First-principles data

| formula | system | theory | remark | quadrupole coupling constant C_Q of ¹¹⁵In [MHz] |
|---|---|---|---|---|
| amorphous InGaZnO_x (In/Ga/Zn molar ratio 3/1/1) | In atom (bonded to 5 O; 2.56 Å from the defect) at interstitial H (charge -1; as H on metal; nearest metals Zn at 1.6 Å, Zn at 1.7 Å, In at 2.6 Å, In at 2.7 Å and In at 3.5 Å) | HSE06 on r²SCAN geometries | such values missed their lab check, which had only other elements; a learned potential made the glass; usually not the lowest form at this charge; includes a lasting rearrangement of the glass | -334 |